DFT results

formula; symmetry; case; functional; remark; result
MoSi4C5; P3m1; gallium incorporated on the silicon sublattice (site 4 of 4), 1 in 16; DFT (r2SCAN); -; ΔE_sub 1.1 eV
ordered Na0.75Li0.25H; Pm-3m; -; DFT (PBEsol); -; "mh* (harmonic average over directions) 0.961 m0; polycrystalline shear modulus in the Voigt-Reuss-Hill approximation 23.50 GPa; E_VRH 54.50 GPa; highest zone-center phonon frequency of the computed cell 909.7 cm⁻¹; Poisson's ratio (Voigt–Reuss–Hill average) 0.160; aggregate compressional wave velocity VP 6.601 km s⁻¹"
ScSb3Se2Te4; -; titanium incorporated on the antimony sublattice (site 2 of 3) in a sheet, 1 in 6; hybrid DFT (HSE06); doubtful; calculated maximum bandgap in the neighbourhood of the Fermi energy 1.174 eV
NbTa2Na3O9; P-3m1; -; DFT (PBE); doubtful: the cell and its end members may not have kept one structure; mixing enthalpy with respect to Pm-3m NaTaO3 and Pm-3m NaNbO3 0.326 meV/atom
(100)-oriented ordered CoGe0.5Si0.5 surface; C2/m; 5.8 Å film; DFT (r2SCAN); -; workfunction 4.5 eV
Zn3SeTe2; P3m1; -; PET-OMAD-S (machine-learned potential); -; "single-crystal elastic constant C44 21.19 GPa; Poisson's ratio (Voigt–Reuss–Hill average) 0.300; aggregate compressional wave velocity VP 3.901 km s⁻¹; aggregate shear-wave velocity VS 2.087 km s⁻¹; Debye temperature (elastic) 233.9 K"
HfTiTaN3; P3m1; (11-20) surface, 6.1 Å film; DFT (LDA); -; "avg. NN distance rNN 2.033 Å; geometric slab thickness excluding atomic radii 4.644 Å; closest atom–atom distance 1.940 Å"
ordered MoSe0.5S0.5Te; -; two-dimensional structure; PET-OMAD-S (machine-learned potential); doubtful: the cell and its end members may not have kept one structure; mixing enthalpy ΔH_mix with respect to MoSTe and MoSeTe in the same 2D structure -1.892 meV/atom
PtNi2; I4/mmm; -; MEAM (force field); doubtful: it relaxed to a cell whose proportions differ from the given one's by over 8%; atomic volume 12 Å3/atom
ordered AgAl0.5In0.5W2O8; P2; -; DFT (PBEsol); -; "mh* (harmonic average over directions) 3.957 m0; mixing enthalpy with respect to P2/c AgInW2O8 and P2/c AgAlW2O8 11.77 meV/atom"
CsRbMnHgF6; F-43m; -; DFT (r2SCAN); -; magnetization M 0.3 Bohr magnetons per atom
Mg2CdZnO4; P3m1; neutral O vacancy (next to 3 Cd and 1 Mg), 32-atom cell; HSE06@PBE; -; "calculated maximum bandgap in the neighbourhood of the Fermi energy 2.162 eV; calculated occupied-unoccupied gap 2.162 eV"
ZnCuO2; -; (110) slab, about 8 Å thick ({110} on the underlying tetragonal axes), with Pb for the outermost Cu; DFT (PBEsol); -; maximum spin magnetic moment on a single atom 0.449 μ_B
AlScO3; R3c; -; DFT (PBE); doubtful; electron band mass 2.84 m0
CoTe2; -; (010) slab, about 9 Å thick, with Se for the outermost Te; DFT (PBE); -; "avg. NN distance rNN 2.474 Å; height difference Δz between the highest and lowest atoms 7.668 Å; first-neighbor distance from a substitutional site to the film's host atoms 2.383 Å"
(11-20)-oriented ordered InP0.6As0.2Sb0.2 surface; R3m; 8.7 Å film; DFT (PBE); -; surface energy 0.4 J/m²